G0W0 from r2SCAN (with r2SCAN's spin-orbit coupling added) gives rhombohedral ZnAlAsSe (R3m) a calculated Eg^dir (G0W0+SOC) of 2.75 eV and a lowest direct bandgap relative to the fundamental bandgap (one-shot GW with spin-orbit interaction) of 0.00 eV.
G0W0 from r2SCAN (with r2SCAN's spin-orbit coupling added) predicts that tetragonal Ag3Hg2In3Te8 (P-4) has a calculated Eg^dir (G0W0+SOC) of 0.37 eV and a lowest direct bandgap relative to the fundamental bandgap (one-shot GW with spin-orbit interaction) of 0.00 eV.
G0W0 from r2SCAN (with r2SCAN's spin-orbit coupling added) gives orthorhombic TlCaBr3 (Cmcm) a calculated Eg^dir (G0W0+SOC) of 5.74 eV and a lowest direct bandgap relative to the fundamental bandgap (one-shot GW with spin-orbit interaction) of 0.16 eV.
G0W0 from r2SCAN (with r2SCAN's spin-orbit coupling added) predicts that monoclinic Ba2Ag2Te3 (C2/m) has a calculated Eg^dir (G0W0+SOC) of 2.21 eV and a lowest direct bandgap relative to the fundamental bandgap (one-shot GW with spin-orbit interaction) of 0.15 eV.
G0W0 from r2SCAN (with r2SCAN's spin-orbit coupling added) gives orthorhombic SbAsSe3 (Pnma) a calculated Eg^dir (G0W0+SOC) of 0.98 eV and a lowest direct bandgap relative to the fundamental bandgap (one-shot GW with spin-orbit interaction) of 0.01 eV.
G0W0 from r2SCAN (with r2SCAN's spin-orbit coupling added) predicts that Ba3MgNb2O9 (P-3m1) has a calculated Eg^dir (G0W0+SOC) of 4.87 eV and a lowest direct bandgap relative to the fundamental bandgap (one-shot GW with spin-orbit interaction) of 0.20 eV.
G0W0 from r2SCAN (with r2SCAN's spin-orbit coupling added) predicts that trigonal Rb2Pb2Ge2O7 (P-3m1) has a calculated Eg^dir (G0W0+SOC) of 5.30 eV and a lowest direct bandgap relative to the fundamental bandgap (one-shot GW with spin-orbit interaction) of 0.16 eV.
G0W0 from r2SCAN (with r2SCAN's spin-orbit coupling added) predicts that gamma-Sr2GeSe4 has a calculated Eg^dir (G0W0+SOC) of 3.30 eV and a lowest direct bandgap relative to the fundamental bandgap (one-shot GW with spin-orbit interaction) of 0.07 eV.
G0W0 from r2SCAN (with r2SCAN's spin-orbit coupling added) gives Zn5Se4S (I-4) a calculated Eg^dir (G0W0+SOC) of 2.80 eV and a lowest direct bandgap relative to the fundamental bandgap (one-shot GW with spin-orbit interaction) of 0.00 eV.
G0W0 from r2SCAN (with r2SCAN's spin-orbit coupling added) predicts that tetragonal Zn2GeTe4 (I-42m) has a calculated Eg^dir (G0W0+SOC) of 1.54 eV and a lowest direct bandgap relative to the fundamental bandgap (one-shot GW with spin-orbit interaction) of 0.41 eV.
G0W0 from r2SCAN (with r2SCAN's spin-orbit coupling added) predicts that monoclinic Na3PtIn3O8 (C2/m) has a calculated Eg^dir (G0W0+SOC) of 3.70 eV and a lowest direct bandgap relative to the fundamental bandgap (one-shot GW with spin-orbit interaction) of 0.03 eV.
G0W0 from r2SCAN predicts that tetragonal Ca3Al2O6 (I4/mmm) has a calculated Eg^dir (G0W0+SOC) of 5.51 eV and a lowest direct bandgap relative to the fundamental bandgap (one-shot GW with spin-orbit interaction) of 0.24 eV.